With HSE06 on r2SCAN geometries, we obtain for interstitial H at the Ga core of the Frank partial of vacancy type in gallium arsenide (GaAs) [F4̄3m] (Burgers vector 1/3⟨111⟩, line along ⟨110⟩, fault plane (111), lowest core structure found, one defect per 16.0 Å of line) (remark: the same calculation in r2SCAN missed its lab check in Si; includes the potential of a charged line, which depends on the cell) a binding energy to the dislocation (positive if they attract, Fermi level 0.1 eV above the valence band) of 1.32 eV and a binding energy to the dislocation (positive if they attract, Fermi level 1.22 eV above the valence band) of 1.58 eV.
With DFT-r2SCAN, we obtain for Si on Al's site at the Al core of the 30° Shockley partial in aluminum arsenide (AlAs) [F4̄3m] (Burgers vector 1/6⟨112⟩, line along ⟨110⟩, glide plane (111), core structure: glide set, with its core atoms paired along the line, one defect per 16.1 Å of line) (remark: this method missed its lab check in Si; includes the potential of a charged line, which depends on the cell) a binding energy to the dislocation (positive if they attract, Fermi level 0.69 eV above the valence band) of 1.10 eV and a binding energy to the dislocation (positive if they attract, Fermi level 1.4 eV above the valence band) of 1.10 eV.
Calculations on interstitial Pt at the Lomer edge dislocation in silicon (Si) [Fd3̄m] (Burgers vector 1/2⟨110⟩, line along ⟨110⟩, glide plane (001), core structure: 5/7 ring, one defect per 15.4 Å of line) with DFT-r2SCAN (remark: this method missed its lab check; the crystal between the cell's cores is strongly sheared) yield a binding energy to the dislocation (positive if they attract, charge 0) of 1.49 eV.
Calculations on Ni on Ga's site at the threading edge (a-type) dislocation in gallium nitride (GaN) [P6₃mc] (Burgers vector 1/3⟨11-20⟩, line along [0001], glide plane (1-100), core structure: 8 ring, one defect per 10.4 Å of line) with dielectric-dependent r2SCAN hybrid on r2SCAN geometries (remark: the same calculation in r2SCAN missed its lab check in Si; the clean core has a lower form, which was corrected for) yield a binding energy to the dislocation (positive if they attract, Fermi level at mid-gap, charge -1 at the core and 0 in the bulk) of 0.98 eV.
Calculations on Sc on Al's site at the threading mixed (a+c) dislocation in aluminum nitride (AlN) [P6₃mc] (Burgers vector 1/3⟨11-23⟩, line along [0001], glide plane (1-100), lowest core structure found, one defect per 10.0 Å of line) with HSE06 on r2SCAN geometries (remark: the same calculation in r2SCAN missed its lab check in Si; may not be converged with the cell's size) yield a binding energy to the dislocation (positive if they attract, Fermi level 1.35 eV above the valence band) of 1.77 eV and a binding energy to the dislocation (positive if they attract, Fermi level 4.15 eV above the valence band) of 2.10 eV.
With DFT-r2SCAN, we obtain for the Ga vacancy at the Ga core of the 30° Shockley partial in gallium antimonide (GaSb) [F4̄3m] (Burgers vector 1/6⟨112⟩, line along ⟨110⟩, glide plane (111), core structure: glide set, with its core atoms paired along the line, one defect per 17.3 Å of line) (remark: this method missed its lab check in Si; includes the potential of a charged line, which depends on the cell) a binding energy to the dislocation (positive if they attract, Fermi level at mid-gap, charge -1 at the core and -3 in the bulk) of 0.98 eV and a binding energy to the dislocation (positive if they attract, charge -1) of 0.97 eV.
Calculations on interstitial F at the C core of the 30° Shockley partial in silicon carbide (SiC) [F4̄3m] (Burgers vector 1/6⟨112⟩, line along ⟨110⟩, glide plane (111), core structure: glide set, with its core atoms paired along the line, one defect per 12.3 Å of line) with HSE06 on r2SCAN geometries (remark: the same calculation in r2SCAN missed its lab check in Si) yield a binding energy to the dislocation (positive if they attract, Fermi level at mid-gap, charge -1 at the core and +1 in the bulk) of 3.92 eV, a binding energy to the dislocation (positive if they attract, charge +1) of 3.45 eV and a binding energy to the dislocation (positive if they attract, charge -1) of 4.00 eV.
Calculations on Si on P's site at the P core of the 90° Shockley partial in indium phosphide (InP) [F4̄3m] (Burgers vector 1/6⟨112⟩, line along ⟨110⟩, glide plane (111), core structure: glide set, with the double-period reconstruction, one defect per 16.7 Å of line) with HSE06 on r2SCAN geometries (remark: the same calculation in r2SCAN missed its lab check in Si; includes the potential of a charged line, which depends on the cell) yield a binding energy to the dislocation (positive if they attract, Fermi level 0.55 eV above the valence band) of 1.11 eV and a binding energy to the dislocation (positive if they attract, Fermi level 1.35 eV above the valence band) of 1.11 eV.
Calculations on Zr on Al's site at the 1/2⟨110⟩ edge dislocation in aluminum (Al) [Fm3̄m] (Burgers vector 1/2⟨110⟩, line along ⟨112⟩, glide plane (111), one defect per 9.8 Å of line) with r2SCAN on PBEsol geometries (remark: this method missed its lab check) yield a binding energy to the dislocation (positive if they attract) of 0.40 eV.
With DFT-PBEsol, we obtain for S on Au's site at the 1/2⟨110⟩ 60° dislocation in gold (Au) [Fm3̄m] (Burgers vector 1/2⟨110⟩, line along ⟨110⟩, glide plane (111), one defect per 8.7 Å of line) (remark: the same calculation in r2SCAN missed its lab check in other metals) a binding energy to the dislocation (positive if they attract) of 0.27 eV.
With DFT-r2SCAN, we obtain for Mg on Al's site at the Al core of the 30° Shockley partial in AlP [F-43m] (Burgers vector 1/6⟨112⟩, line along ⟨110⟩, glide plane (111), core structure: glide set, with its core atoms paired along the line, one defect per 15.5 Å of line) (remark: this method missed its lab check in Si; includes the potential of a charged line, which depends on the cell) a binding energy to the dislocation (positive if they attract, Fermi level 1.04 eV above the valence band) of 0.98 eV and a binding energy to the dislocation (positive if they attract, Fermi level 1.85 eV above the valence band) of 0.18 eV.
With DFT-r2SCAN, we obtain for the Te vacancy at the Cd core of the 30° Shockley partial in cadmium telluride (CdTe) [F4̄3m] (Burgers vector 1/6⟨112⟩, line along ⟨110⟩, glide plane (111), core structure: glide set, unreconstructed, one defect per 18.5 Å of line) (remark: this method missed its lab check in Si) a binding energy to the dislocation (positive if they attract, Fermi level at mid-gap, charge 0 at the core and +2 in the bulk) of 0.33 eV, a binding energy to the dislocation (positive if they attract, charge +2) of -0.36 eV and a binding energy to the dislocation (positive if they attract, charge 0) of 0.72 eV.
Calculations on Al on Nb's site at the 1/2⟨111⟩ screw dislocation in niobium (Nb) [Im3̄m] (Burgers vector 1/2⟨111⟩, line along ⟨111⟩, one defect per 8.5 Å of line) with DFT-PBEsol (remark: the same calculation in r2SCAN missed its lab check in other metals) yield a binding energy to the dislocation (positive if they attract) of 0.03 eV.
Calculations on Ir on W's site at the 1/2⟨111⟩ 71° mixed dislocation in tungsten (W) [Im3̄m] (Burgers vector 1/2⟨111⟩, line along ⟨111⟩, glide plane (110), one defect per 8.2 Å of line) with DFT-PBEsol (remark: the same calculation in r2SCAN missed its lab check) yield a binding energy to the dislocation (positive if they attract) of 1.28 eV.
Calculations on Ga on Ta's site at the 1/2⟨111⟩ edge dislocation in tantalum (Ta) [Im3̄m] (Burgers vector 1/2⟨111⟩, line along ⟨112⟩, glide plane (110), one defect per 8.0 Å of line) with RPBE on PBEsol geometries (remark: the same calculation in r2SCAN missed its lab check) yield a binding energy to the dislocation (positive if they attract) of 0.58 eV.
Calculations on Ru on Zr's site at the prismatic ⟨a⟩ edge dislocation in zirconium (Zr) [P6₃/mmc] (Burgers vector 1/3⟨11-20⟩, line along [0001], glide plane (1-100), one defect per 10.2 Å of line) with RPBE on PBEsol geometries (remark: the same calculation in r2SCAN missed its lab check in other metals) yield a binding energy to the dislocation (positive if they attract) of 1.34 eV.
Calculations on W on Ag's site at the 1/2⟨110⟩ edge dislocation in Ag [Fm-3m] (Burgers vector 1/2⟨110⟩, line along ⟨112⟩, glide plane (111), one defect per 9.9 Å of line) with DFT-PBEsol (remark: the same calculation in r2SCAN missed its lab check; only the best place tried, as it's hardly bound or is repelled) yield a binding energy to the dislocation (positive if they attract) of -0.01 eV.
Calculations on P on B's site at the B core of the 90° Shockley partial in BAs [F-43m] (Burgers vector 1/6⟨112⟩, line along ⟨110⟩, glide plane (111), core structure: glide set, with the double-period reconstruction, one defect per 13.5 Å of line) with DFT-r2SCAN (remark: this method missed its lab check in Si; the clean dislocation would itself be charged; includes the potential of a charged line, which depends on the cell) yield a binding energy to the dislocation (positive if they attract, charge +2) of 2.39 eV.
Calculations on interstitial Ni at the P core of the Lomer edge dislocation in gallium phosphide (GaP) [F4̄3m] (Burgers vector 1/2⟨110⟩, line along ⟨110⟩, glide plane (001), core structure: 5/7 ring, one defect per 15.4 Å of line) with DFT-r2SCAN (remark: this method missed its lab check in Si; the crystal between the cell's cores is strongly sheared) yield a binding energy to the dislocation (positive if they attract, Fermi level 0.34 eV above the valence band) of 0.60 eV and a binding energy to the dislocation (positive if they attract, Fermi level 1.14 eV above the valence band) of 0.94 eV.
Calculations on Cu on Zn's site at the threading screw (c-type) dislocation in zinc oxide (ZnO) [P6₃mc] (Burgers vector [0001], line along [0001], lowest core structure found, one defect per 10.4 Å of line) with DFT-r2SCAN (remark: this method missed its lab check in Si) yield a binding energy to the dislocation (positive if they attract, charge 0) of 1.33 eV and a binding energy to the dislocation (positive if they attract, charge +1) of 1.80 eV.
Calculations on Au on Ge's site at the Lomer edge dislocation in Ge [Fd-3m] (Burgers vector 1/2⟨110⟩, line along ⟨110⟩, glide plane (001), core structure: 5/7 ring, one defect per 16.1 Å of line) with DFT-r2SCAN (remark: this method missed its lab check in Si; may be much too strong, as the cell's other dislocations add to the shear; the crystal between the cell's cores is strongly sheared) yield a binding energy to the dislocation (positive if they attract, charge -1) of 1.01 eV.